DFT results

According to r2SCAN+rVV10//rev-vdW-DF2, the reaction CHCHCCHCHCHC* → CCHCHCHC* + C2H2* on Rh(100) (remark: the same calculation in rev-vdW-DF2 missed its lab check) has a forward activation barrier from the adsorbed reactant of 1.15 eV.

At the optB88-vdW//rev-vdW-DF2 level, the reaction Mo(PhMe)2* → Mo(cyclo[C(CH2)CHCHCHCHCH])(PhMe)* + H* on Mo(110) precovered with 9.1 NH per nm² (simulation cell of 1.75 nm² in the surface plane) (remark: the same calculation in rev-vdW-DF2 missed its lab check on clean surfaces' barriers; the layer has a lower arrangement that the search missed; the barrier may be too high, as the path starts above the reactants' lowest state; the layer rearranges into a higher form than its reference, and a lower one may exist) shows a forward activation barrier from the adsorbed reactant of 0.95 eV and a transition-state destabilisation relative to the clean surface, both energies referenced to the gas (positive = less stable) of 1.64 eV.

At the rev-vdW-DF2 level, the reaction Ru(EtCp)(dmpd)* → Ru(EtCp)* + dmpd* on Ru(0001) precovered with 7.5 NH per nm² (1.59 nm² cell, dmpd: 2,4-dimethylpentadienyl) (remark: this method missed its lab check on clean surfaces' barriers; the layer has a lower arrangement that the search missed; DFT didn't follow the whole path) shows a forward activation barrier from the adsorbed reactant of 1.85 eV and a transition-state energy relative to the gas-phase reactant of 1.02 eV.

According to RPBE//rev-vdW-DF2, the reaction Ir(EtCp)(CO)2* → Ir(EtCp)(CO)* + CO* on Ir(111) precovered with 1.9 (EtCp) per nm² (simulation cell of 1.61 nm² in the surface plane) (remark: an adsorbate's ring lies on the surface, and has nearly left its metal; the reactant is unbound in this method, so this means little) has a forward activation barrier from the adsorbed reactant of 0.34 eV.